An In atom (neighbours O at 2.11, 2.12, 2.20 and 2.24 Å; H at 1.78 Å; nearest metal Zn at 3.01 Å; 1.78 Å from the defect) at an O vacancy holding one H (charge -1; as H on metal; the missing O was bonded to 2 In and 1 Zn; nearest metals In at 2.0 Å, In at 2.1 Å, Zn at 2.4 Å, Ga at 2.8 Å and Ga at 2.9 Å) in InGaZnO4 in the amorphous state was studied in LAK on r2SCAN geometries (remark: such values missed their lab check, which had only other elements; a learned potential made the glass; metals trap two of the electrons, and in HSE06 such forms are almost never as stable as charge +1), where its ¹¹⁵In quadrupolar coupling constant C_Q equals 303 MHz and its EFG asymmetry parameter η equals 0.33.